The (100) surface of Cu2InAlSe4 in I-42m (5.7 Å film) was studied in HSE06, where its ionisation energy equals 5.48 eV.

Within r2SCAN0, the neutral H self-interstitial (H_i) in triclinic CsHSe in P-1 (36-atom simulation cell) is found to have a calculated energy gap between occupied and unoccupied states of 2.813 eV, a net spin magnetisation per cell of 1 μ_B and a maximum site-projected spin moment of 0.433 μ_B.

A neutral Al vacancy (V_Al) (site 2 of 3) in tetragonal Al5Ru6Ti in I4/mmm (24-atom simulation cell) was studied in PBEsol (remark: doubtful), where its density of states within about 0.4 eV of the Fermi energy equals 0.849 states/eV per atom.

Within PET-OMAD-S (machine-learned potential), monoclinic Nb7Ta2 in C2/m (remark: without LO-TO splitting) is found to have a highest phonon wavenumber at q = 0 (without LO–TO splitting) of 184 cm^-1.